DFT results

We ran RPBE on Ni at the Σ13 (320)[001] symmetric tilt grain boundary in fcc Cu (A = 0.69 nm² per solute) (remark: the same calculation in r2SCAN missed its lab check) and found that its min E_seg vs. substitutional solute in bulk Cu (E_seg < 0: segregation favored) is 0.00 eV.